DFT results

Crystal; Symmetry; System; Theory; Remark; Result
D022 NbPd3; I4/mmm, #139; substitutional In impurity at the Nb site (In(Nb)), substitution level 1/9; r2SCAN+SOC; -; electronic density of states near the Fermi level (within about 0.4 eV) 0.461 states/eV per atom
rhombohedral SrMg2Cu2Sn2; R-3m, #166; -; DFT-PBEsol; -; "electronic density of states near the Fermi level (within about 0.2 eV) 0.236 states/eV per atom; G_Hill 35.53 GPa; E_Hill 84.14 GPa; elastic tensor component C11 117.4 GPa; elastic tensor component C12 24.10 GPa; elastic tensor component C13 12.57 GPa"
SnS2; I-42d; Bi substituting for Sn, 1 in 10; PET-OMat-S (machine-learned potential); -; substitutional energy 1.5 eV
trigonal InZnVF6; P312, #149; (11-20) face, slab thickness = 10.7 Å; DFT-PBEsol; -; surface energy per unit area 0.4 J/m²
monoclinic Pb6S5Se; C2/m, #12; -; DFT-HSE06; -; "length of lattice vector a 7.348 Å; unit cell dimension b 12.73 Å; length of lattice vector c 7.352 Å; density 7.591 g/cc; average nearest-neighbour interatomic distance 2.975 Å; mean Se–neighbor distance (6 nearest neighbors) 3.050 Å"
hexagonal ZrTe; P-6m2, #187; substitutional Cl impurity at the Te site (Cl(Te)), substitution level 1/18; DFT-r2SCAN; -; "length of lattice vector a 3.791 Å; length of lattice vector c 3.859 Å; doped-site bond distance d_avg, averaged over the 6 nearest neighbours 2.881 Å; relative variation of the volume per atom -1.003 %"
trigonal Sr3Ga3Ge2NbO14; P321, #150; substitutional Al impurity at the Ga site (Al(Ga)), substitution level 1/6; DFT-HSE06; -; substitutional energy -2.9 eV
Hf4GaAsN2; P-6m2; neutral Hf interstitial, 32-atom cell, from the pure elements; DFT (LDA); doubtful: it includes the strain energy of another functional's geometry; ΔEf 1.3 eV
tetragonal Ti2In3; P4/m, #83; -; r2SCAN+SOC; doubtful: it includes the strain energy of another functional's geometry; formation enthalpy -0.2 eV/atom
monoclinic Ga5PNAs2Sb; Cm, #8; -; OFR2; -; electronic density of states near the Fermi level (within about 0.4 eV) 0.063 states/eV per atom
hexagonal Yb5Si3; P6_3/mcm, #193; (10-11) face, slab thickness = 7.1 Å; DFT-r2SCAN; doubtful: the cells may differ in a second way, such as a distortion that only some of them made, so their differences needn't come from the stated change; electronic density of states near the Fermi level (within about 0.2 eV) 4.148 states/eV per atom
BeZnTe2; Pmc21; -; DFT-HSE06; -; calculated energy gap 2.4 eV
NiCuF6; R-3; (11-20) surface, 12.2 Å film; DFT-r2SCAN; doubtful; largest atomic spin magnetic moment 2.069 Bohr magnetons
monoclinic TiCo2Se3; P2_1/m, #11; 2D sheet, 2 monolayers; r2SCAN+rVV10; -; "electronic density of states near the Fermi level (within about 0.2 eV) 0.293 states/eV per atom; degree of spin polarisation around EF -67.63 %; largest atomic spin magnetic moment 1.925 Bohr magnetons"
trigonal Ta2Mo2Se5Te3; P3m1, #156; substitutional P impurity at the Te site (P(Te)) (site 1 of 3), substitution level 1/9; rVV10; -; substitutional energy 0.2 eV
hexagonal Y2Pt3Cu; P6_3/mmc, #194; -; DFT-r2SCAN; -; mean atomic volume 18 Å^3/atom
monoclinic ScSb5Se3Te6; Cm, #8; -; HSE06+D3; -; calculated smallest direct gap 0.901 eV
tetragonal HfTiIr2Ni4Ge4; I4mm, #107; -; DFT-r2SCAN; -; electronic density of states near the Fermi level (within about 0.4 eV) 0.816 states/eV per atom
La2Cu2O5; P42/m; Ba substituting for La, 1 in 8; DFT-PBEsol; -; substitutional energy 2.8 eV
tetragonal Ta4WRu; P4/mmm, #123; (110) face, slab thickness = 4.5 Å; optB88-vdW; -; electronic density of states near the Fermi level (within about 0.2 eV) 1.379 states/eV per atom
cubic Sr2HfAlO6; Fm-3m, #225; substitutional Zr impurity at the Sr site (Zr(Sr)), substitution level 1/8; DFT-r2SCAN; doubtful: a label or description may not fit the structure that was computed; doped-site bond distance d_avg, averaged over the 12 nearest neighbours 2.653 Å
orthorhombic PbTi2O5; Pmmn, #59; (100) face, slab thickness = 3.7 Å; DFT-r2SCAN; -; surface energy per unit area 0.6 J/m²
CaIrO3-type NaZnF3; -; neutral Na-site vacancy (V(Na)), 30-site supercell, all Δμ = 0 relative to the elemental phases; r2SCAN+rVV10; doubtful: it includes the strain energy of another functional's geometry; ΔEf 6.2 eV
CuAl2-type FeGe2; -; -; PBEsol+DMFT; -; "largest local d moment surviving at long times in the paramagnet 0.923 Bohr magnetons; largest instantaneous d-shell moment m_inst 1.892 Bohr magnetons"